DFT results

[derived from HSE06, and from a hydrogen-like model (on r²SCAN's band mass), and from the study of a defect (r²SCAN, against HSE06's band edges)] BeGeAs2 (I-42d), gallium at the germanium position (Ga_Ge): ionized Ga impurity formation energy for EF at the top of the valence band = 0.45 eV